Simulation summary

formula & case & method & remark & result \\
\hline
AlN (aluminum nitride) & (V_Al + C_N) complex, M_tot = 1 μ_B at q = -1, M_tot = 0 μ_B at q = -2 & hybrid DFT (HSE06) & one charge is never the lowest (negative U); such values missed their lab check & emission width at 0 K (electron capture at charge -1) 0.53 eV; emission width at 0 K (hole capture at charge -2) 0.44 eV \\
anatase (titanium dioxide) & Co_Ti defect, M_tot = 4 μ_B at q = -1, M_tot = 3 μ_B at q = -2 & HISS & the host also self-traps holes; such values missed their lab check & emission width at 0 K (hole capture at charge -2) 0.59 eV \\